Q: What does DFT-PBEsol give for antimony on the tin site (Sb_Sn) in SnCu3 (space group P63/mmc) (1/6 substitution)?
A: The density of states within about 0.4 eV of the Fermi level is 0.256 states/eV per atom.

Task: estimate the DFT-r2SCAN result for tin on the titanium site (Sn_Ti) in TiHfN2 (space group P4/mmm) (1/8 substitution).
Answer: lattice constant a 3.131 Å, lattice constant c 4.423 Å, mean distance from the doped site to its 6 nearest neighbours 2.205 Å and change in volume per atom 1.939 %

Experiment gives Zr3N4 (cubic (c-Zr3N4), I-43d) a band gap of 1.6 eV.
Task: estimate the r2SCANh result for Zr3N4 (space group I41/amd).
Answer: calculated widest gap near the Fermi level 1.607 eV and calculated gap between filled and empty levels 1.607 eV

Q: What does PW91 give for the (100) surface of AlIn6 (space group C2/m) (17.5-Å-thick slab) (remark: doubtful: it includes the strain energy of another functional's geometry)?
A: The surface energy is 0.32 J/m2.

Q: What does PW91 give for the (001) surface of FeSb2 (space group Pnnm) (6.2 Å film) (remark: doubtful)?
A: The density of states within about 0.2 eV of the Fermi level is 0.924 states/eV per atom.

Task: estimate the DFT-PBEsol result for chlorine on the sulfur site (Cl_S) (site 1 of 2) in Ag3CsS2 (space group C2/m) (8.33% Cl doping).
Answer: lattice constant a 15.76 Å, lattice constant b 4.228 Å, lattice constant c 9.042 Å, mean distance from the doped site to its 4 nearest neighbours 2.906 Å and change in volume per atom 0.594 %

Q: What does LAK give for a neutral vacant silver site (Va_Ag) in PbAg (space group Pm-3m) (32-atom supercell, Ag-rich conditions) (remark: doubtful: it includes the strain energy of another functional's geometry)?
A: The defect formation energy is -0.27 eV.

Q: What does DFT-PBEsol give for TaNbN2 (space group C2)?
A: The density of states within about 0.4 eV of the Fermi level is 0.131 states/eV per atom.

Task: estimate the DFT-PBE result for the (100) surface of Pd2SrAs2 (space group I4/mmm) (4.4-Å-thick slab).
Answer: mean distance to the nearest neighbour 2.594 Å, distance between the film's outermost nuclei 2.526 Å and shortest distance between two atoms 2.492 Å

Q: What does MACE-MPA-0 (machine-learned potential) give for a neutral native oxygen interstitial (O_i) in TaTiBa2O6 (space group P4/mmm) (30-atom supercell, referenced to the pure elements)?
A: The defect formation energy is -1.05 eV.

Task: estimate the HSE06@PBE result for the (001) surface of ZnMg2O3 (space group Immm) (18.1-Å-thick slab).
Answer: calculated smallest direct gap 3.111 eV

Q: What does DFT-r2SCAN give for carbon on the boron site (C_B) in hexagonal ReB2 (1/16 substitution)?
A: The substitution energy is 1.51 eV.

Q: What does DFT-PBE give for the (010) surface of Cd3Zn2S5 (space group Cm) (8.1 Å film)?
A: The electron affinity is 4.16 eV.

Experimentally, bulk TiO2 (rutile, P42/mnm) has a smallest direct gap of 3.2 eV.
Q: What does DFT-r2SCAN give for the (100) surface of rutile (TiO2) (11.5-Å-thick slab)?
A: The calculated smallest direct gap is 2.442 eV.

Task: estimate the DFT-PBEsol result for the (010) surface of MoTiSi2 (space group P-6m2) (8.8-Å-thick slab).
Answer: surface energy 2.26 J/m2

Task: estimate the MACE-MPA-0 (machine-learned potential) result for the (11-20) surface of wurtzite CdS (space group P63mc) (10.3 Å film).
Answer: surface energy 0.29 J/m2

Task: estimate the WC result for a (001) film of NiSi (about 8 Å thick, with Al for the outermost Si).
Answer: calculated band gap 0.00 eV

Task: estimate the DFT-r2SCAN result for a neutral titanium antisite on the hafnium site (Ti_Hf) (site 3 of 4) in TiHf4C2N3 (space group Cm) (30-atom supercell, referenced to the pure elements).
Answer: defect formation energy 0.25 eV

Task: estimate the DFT (LDA) result for GaLiCl4 (space group C2/m) (remark: doubtful: it includes the strain energy of another functional's geometry).
Answer: energy of formation -1.53 eV/atom

Task: estimate the PBE+D3(BJ) result for nitrogen on the sulfur site (N_S) in MoWSSe3 (space group P3m1) (1/4 substitution).
Answer: lattice constant a 3.235 Å, lattice constant c 12.53 Å, mean distance from the doped site to its 3 nearest neighbours 2.004 Å and change in volume per atom -1.206 %

Task: estimate the r2SCAN+rVV10 result for a 2D form of Sn2TiS4Se2 (space group Cm) (thickness of 2 layers).
Answer: cleavage energy 0.29 J/m2

Q: What does DFT-PBE give for nitrogen on the sulfur site (N_S) in SnNbS2 (space group P63/mmc) (1/16 substitution) (remark: doubtful)?
A: The density of states within about 0.4 eV of the Fermi level is 0.362 states/eV per atom.

Task: estimate the RPBE result for Ru3CoAl4 (space group Im-3m).
Answer: volume 13.4 Å³/atom

Task: estimate the BLYP result for AlScInLuO6 (space group R3) (remark: doubtful).
Answer: hole mass (harmonic mean over directions) 1.974 m_e

Q: What does DFT (LDA) give for GaInSSe (space group R3m)?
A: The energy of formation is -0.58 eV/atom.

Task: estimate the DFT-r2SCAN result for the (010) surface of VCoSi (space group Pnma) (7.1 Å film).
Answer: work function 4.79 eV

Q: What does DFT-r2SCAN give for 1T-TaS2?
A: The density of states within about 0.2 eV of the Fermi level is 0.447 states/eV per atom and the mean Fermi velocity is 5.809 10⁵ m/s.

Task: estimate the DFT-PBEsol result for fluorine on the oxygen site (F_O) (next to 2 Nb and 1 Ru) in NbRuO4 (space group Cmmm) (1/16 substitution).
Answer: lattice constant a 6.434 Å, lattice constant b 6.635 Å, lattice constant c 3.123 Å, mean distance from the doped site to its 3 nearest neighbours 2.241 Å and change in volume per atom 0.669 %

Q: What does DFT-r2SCAN give for a neutral Zr vacancy in Ba2ZrTiO6 (space group Fm-3m) (40-atom cell)?
A: The mean outward shift of the defect site's first shell of neighbours is 0.116 Å and the largest shift of a host atom is 0.117 Å.

When undoped ZnS (8H, P63mc) is measured, the band gap is 3.83 eV.
Task: estimate the PBE0@PBE result for a neutral vacant sulfur site (Va_S) (site 3 of 4) in 8H-ZnS (supercell of 48 atoms).
Answer: calculated widest gap near the Fermi level 3.630 eV and calculated gap between filled and empty levels 3.630 eV

Q: What does DFT-r2SCAN give for Ta4WC5 (space group C2/m)?
A: The volume is 11.0 Å³/atom.

Task: estimate the DFT-PBE result for Mo2AsP (space group Pmn21).
Answer: volume 15.5 Å³/atom